ZnN4H8Br2 [No. 12], (001) in-plane biaxial strain of +2% | r2SCAN (remark: doubtful) | direction-averaged hole mass mh (harmonic mean) 1.420 m_0
Hf2Si3Ge5 [No. 119] | PET-MAD-S 1.6 (machine-learned potential) | volume 24.2 Å^3/atom
In2GaPAs2 [P3m1] | LDA | calculated energy gap 0.00 eV
Mn2PbGeO6 [No. 99] | LDA | net spin moment 0.60 μB per atom
PbGePBi [No. 160], lattice parameters set to PbSnPBi values | AM05 | density of states within about 0.2 eV of the Fermi energy 0.392 states/eV per atom | avg. Fermi velocity vF 6.801 10⁵ m/s
Al6Fe3Ca3Ba2 [No. 160] | PBE | unit-cell edge length a 5.642 Å | lattice constant c 35.37 Å
4H-zinc sulfide | CHGNet 0.3.0 (machine-learned potential) | lowest optical-branch frequency at the BZ center (negative for an imaginary mode) 49.87 cm^-1
CoCuCs3O4 [No. 63] | PBE+U | unit-cell edge length a 6.541 Å | length of lattice vector b 10.32 Å | lattice constant c 11.36 Å
MgSn5O6 [No. 99], (001) in-plane biaxial strain of -0.8% | PBE0@PBE | calculated energy gap 1.38 eV
Zn2Hg2TeSe3 [No. 42] | PET-OMat-S (machine-learned potential) | lowest optical-branch frequency at the BZ center (negative for an imaginary mode) 26.00 cm^-1
MoSTe, two-dimensional crystal | PBEsol (remark: without LO-TO splitting) | top zone-centre optical mode 417 cm^-1
rocksalt potassium bromide [No. 225] | r2SCAN | Tm 910.1 K; vs measured: melting point 731 °C, or 1004 K